Computed values

compound, case, functional, remark, ¹H isotropic hyperfine parameter a [MHz], A_min(¹H) (hyperfine principal value of smallest magnitude) [MHz], ¹H A-tensor principal value (middle by absolute value) [MHz], principal value of A(¹H) with the largest magnitude [MHz]
amorphous In-Zn oxide (In:Zn = 1:3), "H atom (neighbours Zn at 1.80 Å (which has 3 O), Zn at 1.81 Å (4 O); nearest O at 2.33 and 2.49 Å) at an O vacancy holding two H (charge +1; as two H on metals; the missing O was bonded to 1 In and 3 Zn; nearest metals In at 1.9 Å, Zn at 2.1 Å, Zn at 2.2 Å, Zn at 2.4 Å and In at 3.3 Å)", r²SCAN, a learned potential made the glass; the structure isn't a minimum in HSE06; this form is never the stable one in HSE06, 664, 661, 663, 666
amorphous Ga2O3 (a-Ga2O3), "H atom (no metal; nearest O at 2.38 and 2.60 Å) with the most spin in its sphere at interstitial H (charge 0; as unbonded H; nearest metals Ga at 2.6 Å, Ga at 2.9 Å, Ga at 2.9 Å, Ga at 2.9 Å and Ga at 3.0 Å)", r²SCAN, a learned potential made the glass; the structure isn't a minimum in HSE06; this form is never the stable one in HSE06, 1367, 1364, 1367, 1371
amorphous Ga-Zn mixed oxide with a molar Ga-to-Zn ratio of 1:2, "H atom (neighbours Zn at 1.78 Å (which has 4 O), Zn at 1.81 Å (3 O), Zn at 1.98 Å (4 O); nearest O at 2.46 and 2.54 Å) at interstitial H (charge 0; as H on metal; nearest metals Zn at 1.8 Å, Zn at 1.8 Å, Zn at 2.0 Å, Zn at 2.6 Å and Ga at 2.8 Å)", r²SCAN, a learned potential made the glass; the structure isn't a minimum in HSE06; this form is never the stable one in HSE06, 572, 570, 571, 573
amorphous phase of InGaZnO4 (3 K/ps quench), "H atom (neighbours Zn at 1.67 Å (which has 4 O), Zn at 1.71 Å (3 O); nearest O at 2.26 and 2.35 Å) with the most spin in its sphere at interstitial H (charge 0; as H on metal; nearest metals Zn at 1.7 Å, Zn at 1.7 Å, Ga at 2.8 Å, In at 3.1 Å and In at 3.2 Å)", HSE06 on r2SCAN geometries, a learned potential made the glass; the structure isn't a minimum in HSE06; this form is never the stable one in HSE06, 767, 764, 766, 772
amorphous Ga-Zn mixed oxide with a molar Ga-to-Zn ratio of 5:1, "H atom (neighbours Ga at 1.59 Å (which has 3 O), Ga at 1.86 Å (3 O); nearest O at 2.35 and 2.47 Å) at an O vacancy holding one H (charge 0; as H on metal; the missing O was bonded to 3 Ga; nearest metals Ga at 1.8 Å, Ga at 1.9 Å, Ga at 2.3 Å, Ga at 2.9 Å and Ga at 3.3 Å)", HSE06 on r2SCAN geometries, not checked against measurements; a learned potential made the glass; this form is never the stable one in HSE06, -1.1, 1.7, -2.2, -2.7
amorphous Ga-Zn mixed oxide with a molar Ga-to-Zn ratio of 1:5, "H atom (neighbours Zn at 1.59 Å (which has 3 O), Zn at 1.72 Å (3 O); nearest O at 2.45 and 2.66 Å) at interstitial H (charge 0; as H on metal; nearest metals Zn at 1.6 Å, Zn at 1.7 Å, Zn at 2.6 Å, Zn at 2.7 Å and Ga at 3.3 Å)", r²SCAN, a learned potential made the glass; the structure isn't a minimum in HSE06; this form is never the stable one in HSE06, 322, 320, 321, 324
amorphous In-Zn mixed oxide with a molar In-to-Zn ratio of 1:5, "H atom (neighbours Zn at 1.65 Å (which has 3 O), Zn at 1.68 Å (3 O); nearest O at 2.71 and 2.74 Å) at an O vacancy holding two H (charge +1; as two H on metals; the missing O was bonded to 4 Zn; nearest metals Zn at 1.8 Å, Zn at 1.9 Å, Zn at 2.3 Å, Zn at 2.4 Å and Zn at 3.1 Å)", LAK on r2SCAN geometries, a learned potential made the glass; the structure isn't a minimum in HSE06; this form is never the stable one in HSE06, 2, 0.4, 1.5, 4.0
amorphous In-Ga-Zn oxide (In:Ga:Zn = 1:1:2), "H atom (neighbours Ga at 1.63 Å (which has 3 O), Zn at 1.90 Å (3 O); nearest O at 2.79 and 2.88 Å; H at 2.27 Å) at an O vacancy holding two H (charge +1; as two H on metals; the missing O was bonded to 1 Ga and 2 Zn; nearest metals Ga at 1.9 Å, Zn at 2.0 Å, Zn at 2.2 Å, Zn at 3.2 Å and Ga at 3.3 Å)", HSE06 on r2SCAN geometries, a learned potential made the glass; the structure isn't a minimum in HSE06; this form is never the stable one in HSE06, 85.5, 81.8, 84.4, 90.2
amorphous Ga-Zn mixed oxide with a molar Ga-to-Zn ratio of 1:1, "H atom (neighbours Zn at 1.76 Å (which has 4 O); nearest O at 2.22 and 2.44 Å) with the most spin in its sphere at interstitial H (charge 0; as H on metal; nearest metals Zn at 1.8 Å, Ga at 2.6 Å, Ga at 2.7 Å, Ga at 2.8 Å and Ga at 2.9 Å)", HSE06 on r2SCAN geometries, a learned potential made the glass; this form is never the stable one in HSE06, 1135, 1130, 1137, 1139
amorphous 2:1:2 indium-gallium-zinc oxide, "H atom (neighbours Zn at 1.66 Å (which has 4 O); nearest O at 2.66 and 2.68 Å) with the most spin in its sphere at interstitial H (charge 0; as H on metal; nearest metals Zn at 1.7 Å, Ga at 3.0 Å, Zn at 3.4 Å, In at 3.4 Å and In at 3.5 Å)", r²SCAN, a learned potential made the glass; the structure isn't a minimum in HSE06; this form is never the stable one in HSE06, 931, 930, 931, 933
amorphous In-Ga mixed oxide with a molar In-to-Ga ratio of 1:1, "H atom (neighbours In at 2.21 Å (which has 5 O); nearest O at 2.60 and 2.63 Å; H at 0.843 Å) at an O vacancy holding two H (charge +1; as H2; the missing O was bonded to 3 Ga; nearest metals Ga at 1.8 Å, Ga at 2.2 Å, Ga at 2.3 Å, Ga at 3.3 Å and In at 3.4 Å)", LAK on r2SCAN geometries, not checked against measurements; a learned potential made the glass; it may ionize in a larger cell; this form is never the stable one in HSE06, 186, 178, 179, 202
amorphous 1:2:1 indium-gallium-zinc oxide, "H atom (neighbours Zn at 1.68 Å (which has 4 O), In at 1.82 Å (5 O); nearest O at 2.45 and 2.65 Å) at an O vacancy holding one H (charge 0; as H on metal; the missing O was bonded to 1 In, 1 Ga and 1 Zn; nearest metals In at 2.0 Å, Zn at 2.1 Å, Ga at 2.5 Å, Ga at 3.2 Å and Zn at 3.5 Å)", HSE06 on r2SCAN geometries, not checked against measurements; a learned potential made the glass; this form is never the stable one in HSE06, 5.8, 4.5, 5.1, 7.8
amorphous In-Ga-Zn oxide (In:Ga:Zn = 3:1:2), "H atom (neighbours In at 1.84 Å (which has 4 O), In at 2.25 Å (3 O); nearest O at 2.70 and 2.95 Å) at an O vacancy holding one H (charge 0; as H on metal; the missing O was bonded to 3 In; nearest metals In at 2.0 Å, In at 2.2 Å, In at 2.4 Å, Zn at 3.4 Å and Zn at 3.5 Å)", HSE06 on r2SCAN geometries, not checked against measurements; a learned potential made the glass; it may ionize in a larger cell; this form is never the stable one in HSE06, 51.8, 44.4, 45.4, 65.7
amorphous 4:1:1 indium-gallium-zinc oxide, "H atom (neighbours Zn at 1.81 Å (which has 4 O); nearest O at 1.86 and 2.51 Å) with the most spin in its sphere at interstitial H (charge 0; as H on metal; nearest metals Zn at 1.8 Å, Zn at 2.3 Å, Zn at 2.3 Å, Ga at 2.3 Å and Ga at 2.5 Å)", HSE06 on r2SCAN geometries, a learned potential made the glass; the structure isn't a minimum in HSE06; this form is never the stable one in HSE06, 956, 954, 955, 959
amorphous In-Ga oxide (In:Ga = 3:1), "H atom (neighbours Ga at 1.68 Å (which has 4 O), In at 1.88 Å (4 O); nearest O at 2.43 and 2.44 Å) at an O vacancy holding one H (charge 0; as H on metal; the missing O was bonded to 2 In and 1 Ga; nearest metals In at 2.0 Å, In at 2.1 Å, In at 3.4 Å, In at 3.5 Å and In at 3.7 Å)", LAK on r2SCAN geometries, not checked against measurements; a learned potential made the glass; this form is never the stable one in HSE06, 10.1, 8.8, 9.0, 12.6
amorphous In-Zn oxide (In:Zn = 2:1), "H atom (neighbours Zn at 1.70 Å (which has 4 O), Zn at 1.82 Å (4 O), In at 2.33 Å (4 O); nearest O at 2.59 and 2.76 Å) at an O vacancy holding one H (charge 0; as H on metal; the missing O was bonded to 2 In and 1 Zn; nearest metals In at 2.0 Å, In at 2.0 Å, Zn at 3.0 Å, Zn at 3.3 Å and In at 3.7 Å)", r²SCAN, not checked against measurements; a learned potential made the glass; it may ionize in a larger cell; this form is never the stable one in HSE06, 48.7, 46.0, 46.9, 53.3
amorphous 2:1:3 indium-gallium-zinc oxide, "H atom (neighbours Zn at 1.70 Å (which has 4 O), In at 2.02 Å (5 O); nearest O at 2.28 and 2.49 Å) with the most spin in its sphere at interstitial H (charge 0; as H on metal; nearest metals Zn at 1.7 Å, In at 2.0 Å, Zn at 2.8 Å, Zn at 2.9 Å and Zn at 3.0 Å)", r²SCAN, a learned potential made the glass; the structure isn't a minimum in HSE06; this form is never the stable one in HSE06, 688, 686, 687, 692
amorphous 1:4:1 indium-gallium-zinc oxide, "H atom (neighbours Ga at 1.57 Å (which has 3 O), Zn at 1.66 Å (4 O); nearest O at 2.24 and 2.65 Å) at an O vacancy holding one H (charge 0; as H on metal; the missing O was bonded to 1 In, 2 Ga and 1 Zn; nearest metals Ga at 1.8 Å, Zn at 2.1 Å, In at 2.3 Å, Ga at 2.5 Å and Ga at 3.5 Å)", r²SCAN, not checked against measurements; a learned potential made the glass; it may ionize in a larger cell; this form is never the stable one in HSE06, 10.1, 8.8, 8.9, 12.7
amorphous In-Zn mixed oxide with a molar In-to-Zn ratio of 1:2, "H atom (neighbours Zn at 1.64 Å (which has 3 O), Zn at 1.73 Å (3 O); nearest O at 2.58 and 2.68 Å) at an O vacancy holding one H (charge 0; as H on metal; the missing O was bonded to 1 In and 3 Zn; nearest metals In at 1.9 Å, Zn at 1.9 Å, In at 2.4 Å, In at 2.6 Å and Zn at 3.2 Å)", HSE06 on r2SCAN geometries, not checked against measurements; a learned potential made the glass; it may ionize in a larger cell; this form is never the stable one in HSE06, 8.8, 7.7, 7.9, 10.7
amorphous 1:3:2 indium-gallium-zinc oxide, "H atom (neighbours Zn at 1.94 Å (which has 4 O), In at 2.17 Å (5 O); nearest O at 2.21 and 2.25 Å) with the most spin in its sphere at interstitial H (charge 0; as H on metal; nearest metals Zn at 1.9 Å, In at 2.2 Å, Ga at 2.2 Å, Ga at 3.1 Å and Ga at 3.3 Å)", LAK on r2SCAN geometries, a learned potential made the glass; the structure isn't a minimum in HSE06; this form is never the stable one in HSE06, 1019, 1015, 1020, 1022
amorphous 3:1:1 indium-gallium-zinc oxide, "H atom (neighbours In at 1.84 Å (which has 5 O), In at 1.96 Å (4 O); nearest O at 2.79 and 2.80 Å) at an O vacancy holding one H (charge 0; as H on metal; the missing O was bonded to 3 In; nearest metals In at 2.0 Å, In at 2.1 Å, In at 2.1 Å, Ga at 3.5 Å and In at 3.8 Å)", LAK on r2SCAN geometries, not checked against measurements; a learned potential made the glass; it may ionize in a larger cell; this form is never the stable one in HSE06, 103, 100, 102, 108
amorphous 5:1:6 indium-gallium-zinc oxide, "H atom (neighbours Zn at 1.60 Å (which has 3 O), Zn at 1.69 Å (4 O); nearest O at 2.27 and 2.57 Å) at an O vacancy holding one H (charge 0; as H on metal; the missing O was bonded to 2 In and 2 Zn; nearest metals In at 1.8 Å, In at 2.0 Å, In at 2.5 Å, Zn at 2.5 Å and Zn at 2.8 Å)", HSE06 on r2SCAN geometries, not checked against measurements; a learned potential made the glass; it may ionize in a larger cell; this form is never the stable one in HSE06, 57.7, 55.9, 56.0, 61.2
amorphous Ga-Zn mixed oxide with a molar Ga-to-Zn ratio of 2:1, "H atom (neighbours Ga at 1.62 Å (which has 3 O), Ga at 1.75 Å (4 O); nearest O at 2.53 and 2.58 Å) at an O vacancy holding one H (charge 0; as H on metal; the missing O was bonded to 2 Ga and 1 Zn; nearest metals Ga at 1.6 Å, Ga at 1.8 Å, Zn at 2.1 Å, Ga at 3.2 Å and Ga at 3.3 Å)", LAK on r2SCAN geometries, not checked against measurements; a learned potential made the glass; this form is never the stable one in HSE06, 1.1, 0.2, 0.6, 2.6